Simulation summary

According to rev-vdW-DF2, AsSeBr [P3m1] has a softest optical mode frequency at q = 0 (negative if unstable) of 86.75 cm-1, an isotropic average of the lattice thermal conductivity tensor at 300 K of 3.612 W m-1 K-1, a lattice thermal conductivity κ⊥ (normal to c) at 300 K of 4.878 W m-1 K-1 and a mean κ_lat of the monoisotopic crystal at T = 300 K of 3.638 W m-1 K-1.
According to PBEsol, CaRh2Ge2 [I4/mmm] has an electronic DOS in a window of about ±0.2 eV centered on the Fermi energy of 0.315 states/eV per atom, a polarization-averaged intraband plasma energy of 4.296 eV, a bare in-plane plasma frequency ωp,ab of 3.765 eV, a Drude ħω_p (c-axis component) of 5.198 eV, a ⟨ρλ⟩ (orientational average) of 17.98 10⁻¹⁶ Ω m² and a basal-plane ρλ of 21.36 10⁻¹⁶ Ω m².
At the B3LYP level, wulfenite (PbMoO4) (under 12 GPa pressure) shows a calculated band gap of 3.64 eV.
According to r²SCAN, SrCu2SiSe4 [I-42m] (at the lattice parameters of CaCu2SiSe4) has a softest optical mode frequency at q = 0 (negative if unstable) of 18.60 cm-1.
According to r²SCAN, ordered AlP0.5As0.25Sb0.25 [R3m] (remark: without LO-TO splitting) has a top zone-centre optical mode of 439 cm-1.
According to r²SCAN, ScIn2N3 [P-3m1] has an a of 3.275 Å, a cell parameter along the c axis of 7.924 Å, a density of 7.143 g/cc, an average nearest-neighbor distance of 2.295 Å, a shortest bond length from N to its first coordination sphere of 2.265 Å and a maximum first-shell bond length around nitrogen of 2.330 Å.
According to r2SCAN+D3(BJ), Hf2SnSe6 [P-3m1] (+1.5% biaxial strain in the (0001) plane) has a cell volume per atom of 26.2 Å3/atom.
At the PBEsol level, ordered Sc0.5In0.5N [Pmma] shows a density of 5.598 g/cc, an average nearest-neighbor distance of 2.128 Å, an a of 4.620 Å, a unit-cell parameter b of 3.729 Å, a cell parameter along the c axis of 6.466 Å and a ⟨dNN⟩ (In site, 4-fold coordination) of 2.217 Å.
According to PBEsol, Mg3Hf2TiIr3Ga3 [Imm2] (+1.2% biaxial strain in the (001) plane) has a cell volume per atom of 15.7 Å3/atom.
According to HSE06, Sr2Ir2GaSi [P4mm] has an electronic DOS in a window of about ±0.4 eV centered on the Fermi energy of 0.410 states/eV per atom.
According to PBEsol, AgHg2GaTe4 [I-42m] ((001) plane strained biaxially by +2.4%, remaining dimensions unchanged) (remark: without LO-TO splitting) has a top zone-centre optical mode of 178 cm-1.
At the MS1 level, W2ReS5Te [Cm] (remark: doubtful: it includes the strain energy of another functional's geometry) shows an enthalpy of formation of -0.42 eV per atom.